Calculations on a Ga atom (bonded to 4 O; 3.81 Å from the defect) at an O vacancy (charge 0; the missing O was bonded to 2 Ga and 1 Zn; nearest metals Ga at 2.3 Å, Zn at 2.7 Å, Ga at 3.1 Å, Ga at 3.2 Å and Zn at 3.5 Å) in amorphous form of InGaZnO4 with LAK on r2SCAN geometries (remark: such values missed their lab check; a learned potential made the glass; includes a lasting rearrangement of the glass) yield a NQCC C_Q for Ga-71 of 11.3 MHz.